Computed values

Calculations on a neutral missing germanium atom (v(Ge)) (next to 1 Si and 3 Sn) in Si7Ge2Sn5 (Cm, #8) (calculated in a cell of 42 atoms) with AM05 yield a calculated gap between the highest occupied and lowest unoccupied levels of 0.000 eV.

With r2SCAN, we obtain for a selenium-for-phosphorus substitution (Se(P)) (site 2 of 3) in Ga4NP3 (R3m, #160) (site fraction 1/12) a calculated gap between the highest occupied and lowest unoccupied levels of 0.000 eV.